Formula & Symmetry & System & Functional & Surface formation energy [J/m²] \\
\hline
(10$\bar{1}$0)-oriented trigonal SrFe$_{4}$O$_{7}$ surface & P$\bar{3}$1c & - & r2SCAN meta-GGA & 0.94 \\
HfTi2Nb3 & Cmmm & (010) surface & GGA-PBEsol & 2.10 \\